{"formula": "V3O4F2", "sg": "C2/m, #12", "xc": "r2SCAN+U", "electron mass (at 4° from [101]) [m_e]": 2.5, "electron mass (along b) [m_e]": 3.2, "electron mass (at 11° from [10−1]) [m_e]": 12}
{"formula": "K2Cd(SeO4)2·2H2O", "sg": "P-1, #2", "xc": "r²SCAN", "electron mass (at 16° from the normal to the ab plane) [m_e]": 0.46, "electron mass (at 15° from [1−10]) [m_e]": 0.49, "electron mass (at 11° from [110]) [m_e]": 0.61}
{"formula": "TlRuV2O8", "sg": "C2/m, #12", "xc": "r²SCAN", "electron mass (along a) [m_e]": 1.1, "electron mass (along b) [m_e]": 1.9}
{"formula": "Tl2ReCl2F4", "sg": "C2/m, #12", "xc": "r2SCAN+rVV10", "electron mass (at 16° from a) [m_e]": 4.4, "electron mass (at 16° from the normal to the ab plane) [m_e]": 13, "electron mass (along b) [m_e]": 17}
{"formula": "Cs3Na2UCl9", "sg": "P-3m1, #164", "xc": "r2SCAN+U", "electron mass (in the ab plane) [m_e]": 21}
{"formula": "K2LiCrCl6", "sg": "P-3m1", "xc": "r2SCAN+U+rVV10", "electron mass (in the ab plane) [m_e]": 2.4}
{"formula": "Sr2Sn(OH)8", "sg": "P2_1/c, #14", "xc": "r2SCAN+rVV10", "electron mass (along b) [m_e]": 0.44, "electron mass (at 3° from the normal to the bc plane) [m_e]": 0.45, "electron mass (at 3° from c) [m_e]": 0.47}
{"formula": "MgNiCo5O12", "sg": "P1, #1", "xc": "r2SCAN+U+rVV10", "electron mass (at 15° from the normal to the bc plane) [m_e]": 12, "electron mass (at 12° from b) [m_e]": 17}
{"formula": "FeGeF6", "sg": "P-1, #2", "xc": "r2SCAN+U", "electron mass (at 13° from the normal to the ab plane) [m_e]": 0.56, "electron mass (at 6° from [1−10]) [m_e]": 0.62, "electron mass (at 13° from [110]) [m_e]": 0.67}
{"formula": "Cs2SnAs2O6", "sg": "P-3m1, #164", "xc": "r²SCAN", "electron mass (in the ab plane) [m_e]": 0.39, "electron mass (along c) [m_e]": 5.0}
{"formula": "Li2CrSnF6", "sg": "P1, #1", "xc": "r2SCAN+U", "electron mass (at 22° from c) [m_e]": 1.6, "electron mass (at 17° from b) [m_e]": 3.9, "electron mass (at 22° from the normal to the bc plane) [m_e]": 4.3}
{"formula": "MnSnTeO6", "sg": "P-31c", "xc": "r2SCAN+U", "electron mass (in the ab plane) [m_e]": 0.32, "electron mass (along c) [m_e]": 0.39}
{"formula": "C10H16BrCuN4Se2", "sg": "C2/c, #15", "xc": "r2SCAN+rVV10", "electron mass (along b) [m_e]": 3.4, "electron mass (at 7° from a) [m_e]": 4.3, "electron mass (at 7° from the normal to the ab plane) [m_e]": 6.7}
{"formula": "KCr(C2O4)2·2H2O", "sg": "C2/m", "xc": "r2SCAN+U", "electron mass (along b) [m_e]": 5.7, "electron mass (along [10−1]) [m_e]": 13, "electron mass (at 24° from [101]) [m_e]": 17}
{"formula": "Mg2GeSiN4", "sg": "Pmn2_1, #31", "xc": "r²SCAN", "electron mass (along a) [m_e]": 0.23, "electron mass (along b) [m_e]": 0.37, "electron mass (along c) [m_e]": 0.40}
{"formula": "CsMgAsO4", "sg": "R-3, #148", "xc": "r²SCAN", "electron mass (in the ab plane) [m_e]": 0.44, "electron mass (along c) [m_e]": 0.50}
{"formula": "Cs2NaLiTe2", "sg": "P-4m2, #115", "xc": "r2SCAN+rVV10", "electron mass (in the ab plane) [m_e]": 0.43, "electron mass (along c) [m_e]": 1.9}
{"formula": "Ca2MnSb2", "sg": "Cmc2_1, #36", "xc": "r2SCAN+rVV10", "electron mass (along a) [m_e]": 0.22, "electron mass (along b) [m_e]": 0.81, "electron mass (along c) [m_e]": 0.95}
{"formula": "(NO2)OsF6", "sg": "Cmmm, #65", "xc": "r2SCAN+rVV10", "electron mass (along b) [m_e]": 6.8, "electron mass (along a) [m_e]": 7.3}
{"formula": "RbCmW2O8", "sg": "C2/c, #15", "xc": "r²SCAN", "electron mass (at 20° from a) [m_e]": 2.5, "electron mass (at 20° from the normal to the ab plane) [m_e]": 3.3, "electron mass (along b) [m_e]": 32}
{"formula": "KTl5Cl6", "sg": "C2/m", "xc": "r2SCAN+rVV10", "electron mass (at 2° from c) [m_e]": 0.42, "electron mass (along b) [m_e]": 0.44, "electron mass (at 2° from the normal to the bc plane) [m_e]": 0.46}
{"formula": "C16H20N2O2", "sg": "P1, #1", "xc": "r2SCAN+rVV10", "electron mass (at 2° from [110]) [m_e]": 4.1, "electron mass (at 8° from [101]) [m_e]": 29}
{"formula": "K3Mg2H7", "sg": "I4/mmm, #139", "xc": "r²SCAN", "electron mass (in the ab plane) [m_e]": 0.65, "electron mass (along c) [m_e]": 0.90}
{"formula": "InVMo2O8", "sg": "P-3m1, #164", "xc": "r2SCAN+U", "electron mass (in the ab plane) [m_e]": 15}
{"formula": "NaAlP", "sg": "C2/m, #12", "xc": "r²SCAN", "electron mass (along a) [m_e]": 0.25, "electron mass (along b) [m_e]": 0.37, "electron mass (normal to the ab plane) [m_e]": 6.4}
{"formula": "Cs3Rb3Bi2", "sg": "P3m1, #156", "xc": "r2SCAN+rVV10", "electron mass (in the ab plane) [m_e]": 0.17, "electron mass (along c) [m_e]": 0.13}
{"formula": "RbLiAc2S4", "sg": "Cmcm, #63", "xc": "r2SCAN+rVV10", "electron mass (along a) [m_e]": 0.38, "electron mass (along b) [m_e]": 0.76, "electron mass (along c) [m_e]": 2.0}
{"formula": "Sr3Th2PuN6", "sg": "C2/m, #12", "xc": "r²SCAN", "electron mass (along a) [m_e]": 1.1, "electron mass (along b) [m_e]": 2.1, "electron mass (normal to the ab plane) [m_e]": 3.3}
{"formula": "WO(P2O7)", "sg": "Pnma", "xc": "r²SCAN", "electron mass (along b) [m_e]": 0.48}
{"formula": "CsCm(SeO4)2", "sg": "P-3, #147", "xc": "r²SCAN", "electron mass (in the ab plane) [m_e]": 0.67, "electron mass (along c) [m_e]": 0.70}
{"formula": "TlAgNpCl6", "sg": "P-31c", "xc": "r2SCAN+rVV10", "electron mass (in the ab plane) [m_e]": 32, "electron mass (along c) [m_e]": 28}
{"formula": "KLu(SeO4)2", "sg": "R-3, #148", "xc": "r²SCAN", "electron mass (in the ab plane) [m_e]": 0.57, "electron mass (along c) [m_e]": 0.63}